DFT results

crystal & space group & method & mean plasma frequency [eV] \\
\hline
Cu4TeS3 & P-3m1 & r²SCAN+rVV10, from the Fermi surface & 3.60 \\